Computed values

Compound; Symmetry; System; Method; Remark; Result
Mg2Pb8TeS5Se4; Amm2, #38; -; SCAN+rVV10; -; directional harmonic mean hole mass ⟨1/m_h*⟩⁻¹ 0.193 m_e
NaKTeBr6; P312, #149; (11-20) slab, film 14.7 angstroms in thickness; DFT-LDA; doubtful: it includes the strain energy of another functional's geometry; surface energy σ 0.34 J/m^2
intermetallic CaAuIn2; Cmcm, #63; -; MACE-MPA-0 (machine-learned potential); -; ΔH_f -0.53 eV atom⁻¹
HgZn4S4Se; Cm; -; HSE06 hybrid DFT; -; "calculated largest eigenvalue gap in the neighborhood of the Fermi level 1.894 eV; calculated energy separation between the highest filled and lowest empty states 1.894 eV"
NiBi2Sr2Te2O12; R-3, #148; -; HSE06 hybrid DFT; -; volume 12.9 Å³ per atom
palladium platinum antimonide (PdPtSb2); P-3m1, #164; Sn_{Sb} center, sublattice concentration 1/18; SevenNet-l3i5 (machine-learned potential); -; ΔE_sub -0.23 eV
Zn2SeO3; Pn-3m, #224; -; DFT-LDA; -; DOS within ~0.4 eV of E_F 0.812 states/eV per atom
BZrN2Cl; I-4m2, #119; (1 0 0) slab, film 5.9 angstroms in thickness; DFT (PBEsol); -; CBM depth below vacuum 4.20 eV
intermetallic BaSr; -; (10-10)-oriented slab, ~11 Å thick, outermost Ba replaced by Ca; DFT (PBEsol); -; calculated electronic band gap 0.00 eV
strontium oxide (SrO2); Cmcm, #63; (1 0 0) slab, film 10.3 angstroms in thickness; HSE06 hybrid DFT; -; surface energy σ 0.39 J/m^2
PbCaSrBaSe4; P2/m, #10; -; HSE06 hybrid DFT; doubtful; electron effective mass 0.44 m_e
palladium selenide (PdSe2); Pbca, #61; Be_{Pd} center, sublattice concentration 1/8; PET-MAD-S 1.6 (machine-learned potential); -; ΔE_sub 0.26 eV
NbCoP; Pnma; (100) surface, 9.1 Å film; HSEsol; -; work function 4.83 eV
intermetallic BaZnIn4; Cmcm, #63; -; PET-OMAD-S (machine-learned potential); without LO-TO splitting; highest Γ-point phonon frequency 166 cm⁻¹
beta-BiF3; -; H_{i}⁰ center, 32 atoms per supercell; DFT (PBEsol); -; "total spin magnetic moment of the cell 1 μB; maximum local spin moment 0.186 μB"
titanium germanide (Ti5Ge); C2/m, #12; -; HSE06 hybrid DFT; -; DOS within ~0.4 eV of E_F 0.688 states/eV per atom
magnesium vanadium oxide (MgVO3); Cmcm, #63; (1 1 0) slab, film 18.6 angstroms in thickness; DFT (PBEsol); -; maximum local spin moment 0.754 μB
CuAu-ordered CuInS2; P-4m2; O substituting for S, 1 in 16; r2SCAN meta-GGA; -; "cell parameter a 3.902 Å; unit cell dimension c 5.434 Å; doped-site bond distance d_avg, averaged over the 4 nearest neighbours 2.172 Å; volume change per atom -2.490 %"
BeSrAsH; P3m1, #156; (11-20) slab, film 9.9 angstroms in thickness; HSE06 hybrid DFT; -; calculated minimum direct energy gap 2.409 eV
silver ruthenium bromide (Ag2RuBr6); R-3, #148; 2D sheet, thickness of 2 layers; rVV10; -; maximum local spin moment 1.082 μB
intermetallic HfTiIr4Zn2; I-4m2, #119; -; TM; -; DOS within ~0.4 eV of E_F 0.392 states/eV per atom
LuCd; -; (110) film, about 13 Å thick, with In for the outermost Cd; HSE06 hybrid DFT; -; work function 3.99 eV
MgPd14Sb; P4/mmm; Pt substituting for Pd (site 1 of 5), 1 in 28; OFR2; -; DOS within ~0.4 eV of E_F 1.180 states/eV per atom
MgScPt4Si2; Amm2; neutral Si vacancy (6-fold site), 24-atom cell; r2SCAN meta-GGA; -; "average displacement of first-nearest-neighbor atoms away from the defect site 0.123 Å; maximum displacement of a host atom from its unrelaxed position 0.754 Å"